Crystal & Space group & System & Theory & Result \\
\hline
MgZr$_2$O$_5$ & Cmcm & - & rigid-ion Morse (force field) & lowest optical phonon at the zone centre (negative if imaginary) 64.60 cm⁻¹ \\
CsSc3Au2Te6 & C2/m & (110) surface, 4.0 Å film & optB88-vdW & electron affinity 4.28 eV \\